- hexagonal gallium nitride (GaN) (P63mc), B4 structure, fully relaxed (pure) shear in the (11-22)[-1-123] system: DFT-r2SCAN strain energy (at 1.4% shear strain) 0.9 meV/atom, strain energy (at 3.5% shear strain) 5.5 meV/atom, strain energy (at 7% shear strain) 21.9 meV/atom, strain energy (at 10.5% shear strain) 48.5 meV/atom, strain energy (at 14% shear strain) 84.0 meV/atom, strain energy (at 17.5% shear strain) 127.3 meV/atom
- hexagonal silicon carbide (SiC) (P63mc), 4H polytype, (0001) biaxial tension, equal in-plane strains, zero stress normal to the plane: DFT-r2SCAN strain energy (at 12% biaxial strain) 434.7 meV/atom, strain energy (at 14% biaxial strain) 562.9 meV/atom, strain energy (at 16% biaxial strain) 699.2 meV/atom, strain energy (at 18% biaxial strain) 841.3 meV/atom, strain energy (at 20% biaxial strain) 987.5 meV/atom, strain energy (at 22% biaxial strain) 1136.0 meV/atom
- silicon (Si) (Fd-3m), ordered substitutional alloy with As occupying 1/8 of the Si sites, electrically neutral P-43m cell of Si7As, tensile test along [111], fully relaxed apart from the imposed strain: DFT-r2SCAN strain energy (at 1% tensile strain) 0.8 meV/atom, strain energy (at 2.5% tensile strain) 4.7 meV/atom, strain energy (at 5% tensile strain) 18.5 meV/atom, strain energy (at 7.5% tensile strain) 42.0 meV/atom, strain energy (at 10% tensile strain) 73.8 meV/atom, strain energy (at 12.5% tensile strain) 110.9 meV/atom
- cubic tantalum (Ta) (Im-3m), (112)[-1-11] shear loading, all other σij = 0: DFT-r2SCAN (remark: past the first instability in r2SCAN) strain energy (at 17.5% shear strain) 79.7 meV/atom, strain energy (at 19.1% shear strain) 91.1 meV/atom, strain energy (at 21% shear strain) 104.5 meV/atom, strain energy (at 24.5% shear strain) 128.2 meV/atom
- C (Fd-3m), in biaxial tension in (111), equal strains in the plane, free along its normal: DFT-r2SCAN strain energy (at 24% biaxial strain) 1423.8 meV/atom, strain energy (at 26% biaxial strain) 1588.8 meV/atom
- LiTaO3 (R3c), LiNbO3-type structure, in tension along [10-1-1], other stresses relaxed: DFT-r2SCAN strain energy (at 1% tensile strain) 0.7 meV/atom, strain energy (at 2.5% tensile strain) 4.6 meV/atom, strain energy (at 5% tensile strain) 16.2 meV/atom, strain energy (at 6.2% tensile strain) 23.7 meV/atom, strain energy (at 7.5% tensile strain) 31.7 meV/atom, strain energy (at 8.8% tensile strain) 40.1 meV/atom
- hexagonal aluminum nitride (AlN) (P63mc), B4 structure, fully relaxed (pure) shear in the (0001)[2-1-10] system: DFT-r2SCAN strain energy (at 21% shear strain) 156.0 meV/atom, strain energy (at 24.5% shear strain) 202.8 meV/atom, strain energy (at 26.1% shear strain) 225.1 meV/atom, strain energy (at 28% shear strain) 251.1 meV/atom, strain energy (at 31.5% shear strain) 298.2 meV/atom
- hexagonal zinc oxide (ZnO) (P63mc), wurtzite-type, stretched along [10-10] with transverse and shear stresses relaxed to zero: DFT-r2SCAN strain energy (at 13.8% tensile strain) 85.3 meV/atom, strain energy (at 14.5% tensile strain) 94.0 meV/atom, strain energy (at 15% tensile strain) 99.9 meV/atom